Computed values

Al (space group Fm$\bar{3}$m), Mn–Mn solute pair (both atoms on Al lattice sites), 108-site supercell, 3.96 Å apart, on lattice sites 3.99 Å apart, sharing 4 host neighbours, parallel moments by PBEsol on rescaled r2SCAN geometries (remark: the same calculation in r2SCAN missed its lab check on indium's pairs in Cu and Ag; may not be converged with the k-mesh) => binding energy (positive for attraction) 0.024 eV
single Nb atom on free-standing graphene with a divacancy co-doped by N and O alternating over its 4 rim sites by HSE06+rVV10 on r2SCAN+rVV10 geometries (remark: the same calculation in r2SCAN+rVV10 missed its lab check) => E$_{bind}$ at the most favourable binding site, free-atom reference, positive when bound 6.33 eV, penetration transition-state energy vs. free atom -3.51 eV, energy change from an adatom on the pristine sheet to the most stable site -5.13 eV, transition-state energy for passing through the sheet, relative to an adatom on the pristine sheet -2.31 eV
one Ta atom on free-standing pristine monolayer 1T-PtS2 by RPBE on r2SCAN+rVV10 geometries (remark: the same calculation in r2SCAN+rVV10 missed its lab check; may not be converged; at its deepest site the atom has taken the place of one Pt, which it pushed off) => E$_{bind}$ at the most favourable binding site, free-atom reference, positive when bound 7.13 eV
single Re atom on Se-deficient freestanding monolayer 1T-PtSe$_2$, with a closest pair of Se atoms removed from the top and bottom surfaces by r2SCAN+rVV10 (remark: this method missed its lab check; a lower state that displaces an atom of the sheet isn't counted) => E$_{bind}$ at the most favourable binding site, free-atom reference, positive when bound 5.62 eV, adsorption energy at the most stable site relative to bulk Re, negative if more stable than the bulk 2.34 eV